DFT results

| Formula | Symmetry | Theory | ε$_2$ at 0.5 eV excluding the intraband (Drude) term | ε$_2$ at 0.75 eV excluding the intraband (Drude) term | ε$_2$ at 1 eV excluding the intraband (Drude) term | ε$_2$ at 1.25 eV excluding the intraband (Drude) term | ε$_2$ at 1.5 eV excluding the intraband (Drude) term | ε$_2$ at 2 eV excluding the intraband (Drude) term |
|---|---|---|---|---|---|---|---|---|
| Ni$_2$IrTe$_4$ | C2/m | DFT-r2SCAN | 85 | 58 | 40 | 29 | 23 | 16 |